Calculated properties

HSE06 hybrid DFT gives BPO4 (C2221) a calculated least direct gap of 8.91 eV, a density of 2.79 g/cm³ and an energy above competing phases of 18 meV/atom. In the lab, BPO4 (I-4) shows a density of 2.81 g/cm³.
DD-r2SCANH with spin-orbit coupling gives TaCd2LuO6 (R3) an excess of the least direct gap over the band gap by DD-r2SCANH of 0.17 eV.
DFT (PBE) predicts that Hf3Ni2Si3 (Cmcm) has a density of 9.97 g/cm³, a cohesive energy of 6.18 eV/atom and a states at Fermi level of 0.43 per eV per atom. When it is measured, the density is 9.97 g/cm³ (orthorhombic, X-ray density, X-ray diffraction).
r2SCAN meta-GGA predicts that VLi2Br2Cl2 (Cmmm) has a bulk modulus of 26 GPa.